* L12 ScGa$_3$ [Pm$\bar{3}$m, cubic]: vdW-DF2 (remark: doubtful) D(E) averaged from about 0.4 eV below to about 0.4 eV above E$_F$ 0.361 states/eV per atom
* Y2FeCo3 [P63/mmc]: SevenNet-l3i5 (machine-learned potential) C44 14.23 GPa, Poisson's ratio (Voigt–Reuss–Hill average) 0.381, polycrystalline longitudinal elastic wave velocity v$_l$ 3.909 km/s, transverse sound velocity v$_t$ of the polycrystalline aggregate 1.714 km/s, Debye temperature Θ$_D$ from the average sound velocity 229.5 K
* rhombohedral Mg$_2$Ni$_3$B [R$\bar{3}$m, rhombohedral], neutral Ni-on-Mg antisite defect, 24-atom host supercell, chemical potentials taken from the elemental phases: MACE-MPA-0 (machine-learned potential) E$_f$ 0.57 eV
* trigonal HfZrSi$_2$C$_4$ [P3m1, trigonal]: r2SCAN volume per atom 13.2 Å^3/atom
* orthorhombic W$_2$TiMoTe$_8$ [Pmm2, orthorhombic], neutral Ti-on-Te antisite defect (next to 1 Mo and 2 W), supercell of 24 atoms: r2SCAN+rVV10 D(E) averaged from about 0.4 eV below to about 0.4 eV above E$_F$ 0.509 states/eV per atom
* rhombohedral LaY$_3$O$_6$ [R3, rhombohedral], neutral vacant Y site (site 3 of 3), 70-atom host supercell, chemical potentials taken from the elemental phases: PBEsol E$_f$ 13.28 eV
* Ti3Ru2NiGa2Al [Amm2]: PBEsol formation energy per atom -0.58 eV atom⁻¹
* (001)-oriented monoclinic Ti$_4$W surface [P2$_1$/m, monoclinic], t$_{film}$ = 20.7 Å: r2SCAN+SOC E$_{vac}$ − E$_F$ 3.37 eV
* trigonal BaMoSbO$_6$ [P312, trigonal], neutral Sb self-interstitial, supercell of 27 atoms: r2SCAN D(E) averaged from about 0.4 eV below to about 0.4 eV above E$_F$ 0.184 states/eV per atom
* orthorhombic VRuCoNi [Pmmm, orthorhombic]: PBEsol bulk elastic modulus 265 GPa
* tetragonal Sn$_2$Ge$_3$ [I4$_1$, tetragonal], neutral vacant Sn site, supercell of 30 atoms: HSE06 D(E) averaged from about 0.4 eV below to about 0.4 eV above E$_F$ 0.207 states/eV per atom
* orthorhombic Mg$_5$YPt [Cmcm, orthorhombic], Cd substitutional on Mg (10-fold site), 1 in every 30 substituted: mBEEF D(E) averaged from about 0.4 eV below to about 0.4 eV above E$_F$ 0.462 states/eV per atom
* orthorhombic NiZnAl$_4$ [Fddd, orthorhombic], Sn substitutional on Al, 1 in every 16 substituted: HISS D(E) averaged from about 0.4 eV below to about 0.4 eV above E$_F$ 0.226 states/eV per atom
* orthorhombic Ta$_2$ReMn [Pmma, orthorhombic]: BEEF-vdW formation energy per atom -0.34 eV atom⁻¹
* hexagonal GeSb$_4$Te$_7$ [P$\bar{3}$m1, trigonal], Mg substitutional on Sb (site 1 of 2), 1 in every 16 substituted: HSE06 (remark: doubtful: it includes the strain energy of another functional's geometry) substitution energy E$_{sub}$ -1.44 eV
* (010)-oriented monoclinic La$_2$Fe$_2$Al$_2$C surface [C2/m, monoclinic], t$_{film}$ = 4.2 Å: LDA D(E) averaged from about 0.2 eV below to about 0.2 eV above E$_F$ 0.785 states/eV per atom